Calculated properties

formula  space group  system  functional  result  lab value
Zr2CuGa3  Cm  (40-1) surface  r²SCAN  surface energy σ 1.74 J/m2  -
orthorhombic silicon diselenide  -  -  r²SCAN+D4  density ρ 3.62 g/cm³; formation energy ΔEcp relative to the most competing phases 12 meV atom⁻¹  density = 3.65 g/cm³
RbInTe2  I4/mcm  -  r²SCAN+rVV10  density ρ 5.27 g/cm³; formation energy ΔEcp relative to the most competing phases -83 meV atom⁻¹; E_coh 3.02 eV atom⁻¹  -
tau-manganese aluminum  -  -  r²SCAN with the RPA's correction  mean energy of a vacancy set including the random-phase approximation correction 1.89 eV  -
Ag16Hg7RhGe8S32  P1  -  r²SCAN  density ρ 5.47 g/cm³; formation energy ΔEcp relative to the most competing phases 27 meV atom⁻¹; E_coh 3.10 eV atom⁻¹; N(EF) 0.00 per eV per atom  -
Lu2CoGa4Ge2  I4/mmm  -  r²SCAN  density ρ 8.70 g/cm³; formation energy ΔEcp relative to the most competing phases -17 meV atom⁻¹; E_coh 4.15 eV atom⁻¹; N(EF) 0.21 per eV per atom  -
ordered Ag2Ge0.125Si0.875S3  P1  -  r²SCANh  calculated SOC-corrected band gap 2.40 eV; density ρ 4.42 g/cm³; formation energy ΔEcp relative to the most competing phases 2 meV atom⁻¹  -
In3GaSb4  I-42m  -  r²SCAN+rVV10  shear modulus G 25 GPa; Young's modulus E 64 GPa  -